compound  space group  system  method  remark  result
ordered Pt₂Ge₀.₂₅Si₀.₇₅  C2/m  neutral silicon monovacancy (V_Si) (site 2 of 2), 24-atom supercell, referenced to the pure elements  r²SCAN  -  defect formation energy 2.87 eV
ordered InSe₀.₅S₀.₅  R3m  isolated sheet, 2 monolayers  TPSS  doubtful  electron affinity 4.73 eV